Simulation summary

We ran SG4 on HfIr6Sc4Ti in C2/m, monoclinic and found that its ΔH_f is -0.92 eV per atom.

We ran WC on InRh2Sn3 in Fmm2, orthorhombic and found that its DOS near E_F (about ±0.2 eV) is 0.466 states/eV per atom.

When P2W in Immm, orthorhombic (in the TaP2 lattice) is calculated with r2SCAN+rVV10, the DOS near E_F (about ±0.2 eV) is 0.525 states/eV per atom.

We ran r2SCAN+rVV10 on SnZr2 in Cmmm, orthorhombic and found that its average volume per atom is 22.1 Å³/atom.